DFT results

Calculations on orthorhombic V5Ru [Cmmm] with r²SCAN yield an e-ph coupling constant of 0.576 and an electron mean free path at 300 K of 4.785 nm.

Calculations on CdSbSe3 [R-3] with HSE06+D3(BJ) yield a calculated Eg (direct) of 1.536 eV and a hole conductivity effective mass (directional harmonic mean) of 0.556 mₑ.

Calculations on tetragonal TaAlC2 [P4/mmm] (keeping the HfAlC2 lattice) with r2SCAN-L yield a near-Fermi-level density of states (DOS, window half-width ≈ 0.2 eV) of 0.237 states/eV per atom and a mean Fermi speed of 4.788 10⁵ m/s.

With HSE, we obtain for trigonal In2AlN2P [P3m1] (remark: doubtful: it includes the strain energy of another functional's geometry) a ΔEf of -0.2 eV/atom.